FeBi2ScO6 in No. 146, (0001) biaxial strain, ε = +1% by PBE+U (remark: doubtful) → me* 4.28 m_0
Cu5Ag3O4 in No. 8 by HSE06+D3(BJ) → calculated direct band gap 1.441 eV
FeSi-type CrSi by SCAN → electronic density of states near the Fermi level (within about 0.2 eV) 0.763 states/eV per atom, spin polarization near the Fermi level 37.33 %, maximum site-projected spin moment 1.336 μB
ZrPtGe in F-43m by r2SCAN → direction-averaged hole mass mh (harmonic mean) 0.369 m_0
Ni6MoSi6 in P6/mmm, +1.2% biaxial strain in the (0001) plane by PBE (remark: without LO-TO splitting) → highest phonon wavenumber at q = 0 (without LO–TO splitting) 453 cm^-1
Fe2Co4InPb in R-3m by SevenNet-0 (machine-learned potential) → GH 35.67 GPa, VRH Young's modulus 100.3 GPa, stiffness matrix element C11 240.0 GPa, stiffness matrix element C12 157.6 GPa, stiffness matrix element C13 140.0 GPa, stiffness matrix element C33 250.2 GPa
NiMnSSe in R3m by PBE+rVV10L → electronic density of states near the Fermi level (within about 0.4 eV) 0.593 states/eV per atom, maximum site-projected spin moment 3.384 μB
Ni6Rh3Sr2 in No. 167 by PBE → lattice parameter along the a axis 7.944 Å, lattice constant c 19.99 Å
CrCuAsBr in No. 160 by PET-OMat-S (machine-learned potential) → atomic volume 21 A^3/atom
SnSi3 in No. 156 by r2SCAN → atomic volume 24 A^3/atom
WTa3C4 in No. 47 by vdW-DF-cx → atomic volume 11 A^3/atom
delafossite-type TaCuN2, +2.4% (0001) biaxial strain, out-of-plane dimension fixed by r2SCAN → ⟨dNN⟩ 1.934 Å, shortest center-to-vertex distance in the N coordination polyhedron 1.869 Å, maximum distance from N to its first-shell neighbors 1.869 Å